* supported Ni_2 cluster on Mo(110) with a half-monolayer (2×1) adlayer of O in 3-fold hollows, best structure found, including reacted configurations: r2SCAN+rVV10 (remark: it reacts with the surface, and a lower structure may well be missing) minimum Ni–Ni distance within the cluster 2.50 Å, shortest distance to a surface Mo atom 2.34 Å, sum of the Bader charges of the cluster atoms -0.29 e, cluster net spin magnetic moment from Hirshfeld analysis 0.0 μ_B, energy to detach the cluster from the support with its shape held frozen (positive if bound) 5.84 eV